Computed values

We ran r²SCAN+rVV10 on the barium copper zirconium selenide Ba2CuZrSe5 (Cmc21, No. 36) and found that its average atomic basin volume of barium from Bader analysis is 26.0 Å³, its average atomic basin volume of copper from Bader analysis is 14.4 Å³, its average atomic basin volume of zirconium from Bader analysis is 13.8 Å³ and its average atomic basin volume of selenium from Bader analysis is 32.7 Å³.